SnSb2Te4, atomically thin sheet; HSE03; electron affinity (EA) 4.31 eV
Rb2Ca2AsSb (P4mm, tetragonal), +1.5% (001) biaxial strain, out-of-plane dimension fixed; HSE06@PBE; calculated bandgap energy 2.02 eV
CoNi (P63/mmc, hexagonal); MACE-MPA-0 (machine-learned potential); average volume per atom 11.0 Å³ per atom
Mg3Hf2O7 (Cmc21), +1.5% biaxial strain in the (001) plane; LAK; electron effective mass m* 0.45 mₑ
MoTe2 (molybdenum ditelluride), atomically thin sheet, ε_yy = +1.6%, other strain components zero, y in-plane and ⊥ shortest lattice vector; LDA; valence band maximum below the vacuum level 5.14 eV
RbSrLaTeO6 (F-43m, cubic); PBE; cell parameter a 8.623 angstrom; theoretical density 5.549 g cm⁻³; average nearest-neighbor distance 2.217 angstrom; shortest bond length from Sr to its first coordination sphere 3.055 angstrom; longest Sr–X distance (X = first-shell neighbor) 3.055 angstrom
Zr2Rh (I4/mcm, tetragonal); LDA (remark: doubtful: it includes the strain energy of another functional's geometry); ΔH_f -0.56 eV/atom
tetragonal tin monoxide, uniaxial [001] strain of +0.8%; PBE+D3(BJ); calculated bandgap energy 0.00 eV; vs measured: unstrained SnO (P4/nmm): band gap 0.7 eV